Calculated properties

Zr5Tl2C3 (R-3m) was studied in r2SCAN meta-GGA, where its elongation of the equilibrium crystal shape equals 1, its ECS flatness equals 1.02, its largest {hkl} Wulff area fraction equals 35 %, its mean specific surface energy of the Wulff polyhedron equals 1.791 J/m2, its formation energy of a 5 nm nanoparticle equals -0.565 eV/atom and its sphericity (Wulff construction) equals 0.91.
LiSn3 intermetallic (Pm-3m) was studied in r2SCAN+rVV10, where its elongation of the equilibrium crystal shape equals 1, its ECS flatness equals 1, its mean specific surface energy of the Wulff polyhedron equals 0.498 J/m2, its formation energy of a 5 nm nanoparticle equals 0.006 eV/atom and its sphericity (Wulff construction) equals 0.97.
Within r2SCAN+rVV10, Hg2SnSiAs4 (I-4) is found to have an elongation of the equilibrium crystal shape of 1.05, an ECS flatness of 1, a largest {hkl} Wulff area fraction of 25 %, a mean specific surface energy of the Wulff polyhedron of 0.653 J/m2, a formation energy of a 5 nm nanoparticle of 0.096 eV/atom and a sphericity (Wulff construction) of 0.97.
YNiBC (P4/nmm) was studied in r2SCAN meta-GGA, where its elongation of the equilibrium crystal shape equals 1, its ECS flatness equals 1.097, its mean specific surface energy of the Wulff polyhedron equals 1.55 J/m2, its formation energy of a 5 nm nanoparticle equals -0.445 eV/atom and its sphericity (Wulff construction) equals 0.88.